Simulation summary

| Compound | Symmetry | System | Theory | Remark | Result |
|---|---|---|---|---|---|
| Na2CdTiO4 (100) surface | I-4 | 10.2 Å film | LDA | doubtful: it includes the strain energy of another functional's geometry | γ_surf 1.0 J m⁻² |
| ordered Ga0.75Al0.25P | P3m1 | indium-for-aluminum substitution (site 1 of 2), 1 in 6 | r2SCAN | - | a 3.860 angstrom; cell parameter along the c axis 25.46 angstrom; mean distance between the dopant and its 4 nearest neighbours 2.512 angstrom; volume change per atom 0.952 % |
| SrGa2Al6 | P4/mmm | neutral Ga vacancy, 36-atom cell, from the pure elements | HSE06 | doubtful: it includes the strain energy of another functional's geometry | ΔEf 0.7 eV |
| YRu4P2 (001) surface | P42/mnm | 3.7 Å film | r2SCAN | - | mean nearest-neighbour (NN) spacing 2.347 angstrom; film thickness measured between the outermost atomic centers 2.066 angstrom; shortest interatomic distance 2.259 angstrom |